DFT results

clean Ru(0001) surface, C atom (bonded to 2 H, O and C; one of 4 alike) of intact adsorbed Hf(OEt)4, areal coverage of 0.63 per square nanometer by PBEsol ΔSCF on r2SCAN+rVV10 geometries (remark: not checked against measurements) -> core-level C 1s binding-energy shift (relative to C bonded to 2 H, O and C in gaseous Hf(OEt)4, after adding the adsorbate-free surface's work function) -0.93 eV
hydroxylated monoclinic HfO<sub>2</sub>(-111) surface (2.3 terminal OH/nm², 2.3 bridging OH/nm²), C atom (in C13H17HfO; bonded to H, 2 C and Hf; one of 8 alike) of the adsorbed product of the step O-H* + Hf(MeCp)2Me(OMe) → O-Hf(MeCp)2(OMe)* + CH4, areal coverage of 0.76 per square nanometer by PBEsol ΔSCF on r2SCAN+rVV10 geometries (remark: not checked against measurements; the product may have lower forms) -> core-level C 1s binding-energy shift (relative to C bonded to H, 2 C and Hf in gaseous Hf(MeCp)2Me(OMe), a mean over 4 such atoms) -0.11 eV
uncovered (100) face of Si<sub>0.5</sub>Ge<sub>0.5</sub>, reconstructed into asymmetric dimers with primitive (2×2) periodicity, C atom (in C8H13Pt; bonded to H and 2 C; C-C 1.37 to 1.45 Å) of reacted Pt(MeCp)Me3 (split into C8H13Pt (on Ge and Si) and CH3 (on Si)), areal coverage of 0.82 per square nanometer by r2SCAN ΔSCF on r2SCAN+rVV10 geometries (remark: not checked against measurements; one random arrangement of the alloy; other products may be lower; less sure, as electrons probably drifted into a level that the hole pulls down) -> core-level C 1s binding-energy shift (relative to C bonded to H, 2 C and Pt in gaseous Pt(MeCp)Me3, a mean over 2 such atoms) -1.00 eV, final-state (screening) part of the C 1s shift (relative to C bonded to H, 2 C and Pt in gaseous Pt(MeCp)Me3, a mean over 2 such atoms) -1.99 eV
hydroxylated monoclinic ZrO2(-111), with 4.5 bridging OH per nm², C atom (bonded to 2 O and C, and to O of the surface) of intact adsorbed CF3COOH, coverage 0.75 per nm² by HSE06 ΔSCF on r2SCAN+rVV10 geometries (remark: not checked against measurements; at best metastable, as a reacted form is lower; a bond of the surface opens) -> core-level C 1s binding-energy shift (relative to C bonded to 2 O and C in gaseous CF3COOH) -2.31 eV
α-cristobalite SiO<sub>2</sub>(101) surface with 4.9 single silanol groups per nm², C atom (in C6H15HfN2; bonded to 3 H and N; one of 2 alike) of the adsorbed product of the step O-Hf(NEtMe)3* → O-Hf(NEtMe)(NMeCHMe)* + HNEtMe (earlier: Hf(NEtMe)4 binds at O-H and loses NEtMe as HNEtMe), areal coverage of 0.61 per square nanometer by r2SCAN ΔSCF on r2SCAN+rVV10 geometries (remark: not checked against measurements; the product may have lower forms) -> core-level C 1s binding-energy shift (relative to C bonded to 3 H and N in gaseous Hf(NEtMe)4, a mean over 4 such atoms) -0.28 eV, initial-state part of the C 1s shift (relative to C bonded to 3 H and N in gaseous Hf(NEtMe)4, a mean over 4 such atoms) 0.07 eV, final-state (screening) part of the C 1s shift (relative to C bonded to 3 H and N in gaseous Hf(NEtMe)4, a mean over 4 such atoms) -0.35 eV
hydroxylated MgO(111), with 13.1 bridging OH per nm², C atom (in C6H18HfN3; bonded to 3 H and N; one of 6 alike) of the adsorbed product of the step O-H* + Hf(NMe2)4 → O-Hf(NMe2)3* + HNMe2, coverage 1.09 per nm² by HSE06 ΔSCF on r2SCAN+rVV10 geometries (remark: not checked against measurements; the product may have lower forms) -> core-level C 1s binding-energy shift (relative to C bonded to 3 H and N in gaseous Hf(NMe2)4, a mean over 8 such atoms) -2.71 eV
Ir(111)-(2×2)-O (θ = 1/4, fcc sites), C atom (bonded to O and Co, and to 3 Ir of the surface) of intact adsorbed Co(CO)3(NO), areal coverage of 0.98 per square nanometer by PBEsol ΔSCF on r2SCAN+rVV10 geometries (remark: not checked against measurements; partly dissociated, with a bond stretched by over 18%; at best metastable, as a reacted form is lower) -> core-level C 1s binding-energy shift (relative to C bonded to O and Co in gaseous Co(CO)3(NO), after adding the adsorbate-free surface's work function) -2.70 eV
clean Ta(110) surface, C atom (in C8H10O2Ru; bonded to 2 H, C and Ru; one of 2 alike) of the adsorbed product of the step Ru(dmbd)(CO)3 → Ru(dmbd)(CO)2* + CO* (dmbd = 2,3-dimethylbutadiene), areal coverage of 0.81 per square nanometer by r2SCAN ΔSCF on r2SCAN+rVV10 geometries (remark: not checked against measurements; the product may have lower forms) -> core-level C 1s binding-energy shift (relative to C bonded to 2 H, C and Ru in gaseous Ru(dmbd)(CO)3, after adding the adsorbate-free surface's work function) -1.59 eV, initial-state part of the C 1s shift (relative to C bonded to 2 H, C and Ru in gaseous Ru(dmbd)(CO)3, after adding the adsorbate-free surface's work function) 0.57 eV
clean Co(0001) surface, C atom (bonded to H, 2 C and Ru; C-C 1.50 to 1.54 Å, C-Ru 2.15 Å; one of 2 alike) of intact adsorbed (benzene)(1,3-cyclohexadiene)ruthenium, areal coverage of 1.19 per square nanometer by RPBE ΔSCF on r2SCAN+rVV10 geometries (remark: not checked against measurements; partly dissociated, with a bond stretched by over 18%) -> core-level C 1s binding-energy shift (relative to C bonded to H, 2 C and Ru in gaseous Ru(C6H6)(chd), C-C 1.43 to 1.52 Å, C-Ru 2.16 Å, after adding the adsorbate-free surface's work function) -0.50 eV
4H-SiC, Si-site Mg adjacent to interstitial C, 4H polytype, charge -2, on the Si site with 4 C at 1.88 to 1.89 Å and the C site with 4 Si at 1.88 to 1.90 Å, atom: C with 1 C at 1.34 Å, 2 Si at 1.77 to 1.85 Å and 1 Mg at 2.17 Å, part of the defect by r2SCAN ΔSCF (remark: such values missed their lab check) -> core-level C 1s binding-energy shift (relative to the mean over C's sites in the perfect crystal) -1.31 eV, initial-state part of the C 1s shift (relative to the mean over C's sites in the perfect crystal) -1.13 eV, final-state (screening) part of the C 1s shift (relative to the mean over C's sites in the perfect crystal) -0.18 eV
hydroxyl-terminated α-Al<sub>2</sub>O<sub>3</sub>(0001) at a bridging OH coverage of 15.3 nm⁻², C atom (bonded to 3 H and N; one of 6 alike) of intact adsorbed Al(NMe2)3, areal coverage of 0.73 per square nanometer by HSE06 ΔSCF on r2SCAN+rVV10 geometries (remark: not checked against measurements) -> core-level C 1s binding-energy shift (relative to C bonded to 3 H and N in gaseous Al(NMe2)3) -1.82 eV
pristine rutile TiO<sub>2</sub>(110), C atom (in C6H18HfN3; bonded to 3 H and N; one of 6 alike) of the adsorbed product of the step Hf(NMe2)4 → Hf(NMe2)3* + NMe2*, areal coverage of 0.87 per square nanometer by PBEsol ΔSCF on r2SCAN+rVV10 geometries (remark: not checked against measurements; the product may have lower forms) -> core-level C 1s binding-energy shift (relative to C bonded to 3 H and N in gaseous Hf(NMe2)4, a mean over 8 such atoms) -0.09 eV